We ran PET-OMat-S (machine-learned potential) on Cs2AuBi (space group Cmcm) (-1.5% biaxial strain in the (001) plane) and found that its volume is 45.9 Å³/atom. We ran HLE17 on Ba2MnO3 (space group P-3m1) (under 16 GPa) and found that its net moment is 0.83 μB/atom. We ran TM on Al3O2SY9 (space group P-3m1) ([0001] axis strained uniaxially by +1.5%) and found that its computed band gap is 0.00 eV. When cesium vanadium trichloride (CsVCl3) (space group P6_3/mmc) (biaxial ε_∥ = +1.5%, (0001) plane) is calculated with HSE06 hybrid DFT (remark: doubtful: the run may have ended in a false, metastable or unconverged electronic or spin state), the computed band gap is 0.00 eV.